DFT results

1. CH3NC(CH3)NCH2 adsorbed on Ru(0001): rev-vdW-DF2 shortest bond from adsorbate C to surface Ru 2.15 Å, shortest bond from adsorbate N to surface Ru 2.11 Å, longest C-N bond length within the adsorbate 1.46 Å, C-C bond length within the adsorbate 1.50 Å